First-principles data

| Crystal | Space group | System | Theory | Remark | Formation energy [eV per atom] | experiment |
|---|---|---|---|---|---|---|
| Cd5 S7 Zn2 | R3m | - | PBEsol | - | -0.65 | - |
| C4 Ti2 W1 Zr1 | R-3m | - | PBEsol | - | -0.68 | - |
| Mg3Al2Cd2 | Cm | - | optB86b-vdW | doubtful: it includes the strain energy of another functional's geometry | 0.02 | - |
| C1 Ca1 N2 | R-3m | - | PBE | - | -0.93 | formation enthalpy -350.6 kJ/mol (F5_1, 298 K) |
| zinc-blende SiGe | F-43m | - | PBE+rVV10L | doubtful: it includes the strain energy of another functional's geometry | 0.03 | - |
| Ge1 Se6 Sn2 | - | sheet | PBEsol | - | -0.26 | - |
| Ge1 S1 Sb2 Te3 | R3m | - | r2SCAN | doubtful: it includes the strain energy of another functional's geometry | -0.13 | - |
| tetragonal PbO | - | - | rev-vdW-DF2 | - | -1.24 | formation enthalpy -219 kJ/mol (litharge (red), 298.15 K) |
| Mo1 Si4 Ti1 | F222 | - | MACE-MPA-0 (machine-learned potential) | - | -0.52 | - |
| O6 Sr2 Ti1 V1 | P4/mmm | - | revTPSS | doubtful: it includes the strain energy of another functional's geometry | -2.98 | - |
| Cr2 N6 Ti3 Zr1 | P2/m | - | LAK | doubtful: it includes the strain energy of another functional's geometry | -1.36 | - |
| C1 Hf5 P4 | I4/m | - | PBEsol | doubtful: it includes the strain energy of another functional's geometry | -1.19 | - |